According to OFR2, a Zn dopant on a Ti site (Zn_{Ti}) in ordered Zr0.5Ti0.5Se2 [#10] (on 1 of 4 sublattice sites) has a density of states within about 0.4 eV of the Fermi level of 0.368 states/eV per atom.
According to DFT (PBEsol), a neutral B interstitial in K2TiRuO6 [Fm-3m] (40-atom cell) has a density of states within about 0.4 eV of the Fermi level of 0.419 states/eV per atom.
At the hybrid DFT (HSE06) level, a Re dopant on a W site (Re_{W}) in TiW3 [#166] (on 1 of 24 sublattice sites) shows a density of states within about 0.4 eV of the Fermi level of 0.607 states/eV per atom.
At the hybrid DFT (HSE06) level, a Sn dopant on a Ge site (Sn_{Ge}) in Ni2Ge [#194] (on 1 of 12 sublattice sites) shows a density of states within about 0.4 eV of the Fermi level of 0.395 states/eV per atom.